DFT results

orthorhombic ordered Ta₀.₂Nb₀.₈N (No. 38) (+0.8% biaxial strain parallel to (001)) was studied in r2SCAN, where its longest distance from N to its first shell of neighbours equals 2.252 Å and its strain normal to the (001) plane equals -0.456 %. orthorhombic AlB₃N₄ (No. 44) (pressure: 0.5 GPa) was studied in PBE+D3(BJ), where its longest distance from N to its first shell of neighbours equals 1.568 Å and its change in volume equals -1.692 %. Within PBE, orthorhombic NaNO₂ (No. 44) (uniaxial strain ε = +2% along [010]) is found to have a longest distance from N to its first shell of neighbours of 1.274 Å and a mean transverse strain of -0.604 %. Within PBEsol, monoclinic Zr₃Ti₄N₇ (No. 12) (uniaxial strain ε = -1.6% along [001]) is found to have a longest distance from N to its first shell of neighbours of 2.257 Å and a mean transverse strain of 0.362 %. monoclinic SrCu₂N₂ (No. 10) (-0.75% biaxial strain parallel to (010)) was studied in PBEsol, where its longest distance from N to its first shell of neighbours equals 2.025 Å and its strain normal to the (010) plane equals 0.428 %. Within PBE+D3(BJ), Zr2N2ClBr (Pmm2) (-0.8% biaxial strain in the (001) plane) is found to have a longest distance from N to its first shell of neighbours of 2.142 Å and a strain normal to the (001) plane of 0.779 %. Within r²SCAN+D3(BJ), monoclinic GaAlBN₃ (No. 8) (pressure: 4 GPa) is found to have a longest distance from N to its first shell of neighbours of 1.837 Å and a change in volume of -1.942 %. In5AlN6 (Cm) (at 5 GPa) was studied in PBEsol, where its longest distance from N to its first shell of neighbours equals 2.189 Å and its change in volume equals -3.175 %. Within PBE, orthorhombic ordered Hf₀.₅Ti₀.₅N (No. 59) is found to have a longest distance from N to its first shell of neighbours of 2.270 Å. orthorhombic YInAlN₃ (No. 44) (pressure: 16 GPa) was studied in r2SCAN, where its longest distance from N to its first shell of neighbours equals 2.367 Å and its change in volume equals -6.997 %. monoclinic InGaAl₄N₆ (No. 8) (uniaxial strain ε = -1.5% along [010]) was studied in PBEsol, where its longest distance from N to its first shell of neighbours equals 2.109 Å and its mean transverse strain equals 0.381 %. Within r2SCAN, Y2Sc3N5 (C2/m) (+2% biaxial strain in the (100) plane) is found to have a longest distance from N to its first shell of neighbours of 2.460 Å and a strain normal to the (100) plane of -0.882 %. orthorhombic Ga₂B₂N₃As (No. 25) (pressure: 6 GPa) was studied in rev-vdW-DF2, where its longest distance from N to its first shell of neighbours equals 1.788 Å and its change in volume equals -12.33 %. Within PBE, monoclinic ordered In₀.₇₅Ga₀.₂₅N (No. 6) (+0.75% biaxial strain parallel to (001)) is found to have a longest distance from N to its first shell of neighbours of 2.228 Å and a strain normal to the (001) plane of -0.596 %. Within PBEsol, monoclinic ordered Ge₁.₅Si₁.₅N₄ (No. 5) (-0.8% biaxial strain parallel to (001)) is found to have a longest distance from N to its first shell of neighbours of 1.862 Å and a strain normal to the (001) plane of 0.476 %. monoclinic ordered Hf₀.₄Ti₀.₆N (No. 12) (+1% biaxial strain parallel to (001)) was studied in r2SCAN, where its longest distance from N to its first shell of neighbours equals 2.229 Å and its strain normal to the (001) plane equals -0.634 %. Within r2SCAN, monoclinic Hf₅ZrN₆ (No. 10) (uniaxial strain ε = +1% along [010]) is found to have a longest distance from N to its first shell of neighbours of 2.316 Å and a mean transverse strain of -0.282 %. orthorhombic ordered TiNCl₀.₅Br₀.₅ (No. 25) (+0.75% biaxial strain parallel to (001)) was studied in PBE+D3(BJ), where its longest distance from N to its first shell of neighbours equals 2.014 Å and its strain normal to the (001) plane equals -0.610 %. Within PBE, orthorhombic Ti₃W₂VN₆ (No. 38) (pressure: 6 GPa) is found to have a longest distance from N to its first shell of neighbours of 2.167 Å and a change in volume of -1.873 %. Within PBEsol, monoclinic ordered MgGe₀.₅Si₀.₅N₂ (No. 7) (uniaxial strain ε = +0.8% along [100]) is found to have a longest distance from N to its first shell of neighbours of 2.115 Å and a mean transverse strain of -0.171 %. monoclinic Ge₂SiN₄ (No. 11) (+1.5% biaxial strain parallel to (001)) was studied in PBEsol, where its longest distance from N to its first shell of neighbours equals 1.865 Å and its strain normal to the (001) plane equals -1.152 %. Within r2SCAN, Sn3Ge2SiN8 (Pm) (+1% biaxial strain in the (001) plane) is found to have a longest distance from N to its first shell of neighbours of 2.098 Å and a strain normal to the (001) plane of -0.978 %. Within r2SCAN, monoclinic Zr₃Si₃N₈ (No. 5) (pressure: 12 GPa) is found to have a longest distance from N to its first shell of neighbours of 1.818 Å and a change in volume of -6.076 %. orthorhombic Y₃In₅N₈ (No. 35) (-1.2% biaxial strain parallel to (001)) was studied in LDA, where its longest distance from N to its first shell of neighbours equals 2.384 Å and its strain normal to the (001) plane equals 0.811 %.